First-principles data

Cd2MgZn3S2Se4 (P1) by PET-MAD-S 1.6+D3(BJ) (machine-learned potential) => S-wave velocity of the polycrystalline material 2.163 km/s, θD from elastic constants 251.7 K
hexagonal Zr4AlC2As (P-6m2) by PET-OMAD-S (machine-learned potential) (remark: without LO-TO splitting) => top zone-centre optical mode 549 cm⁻¹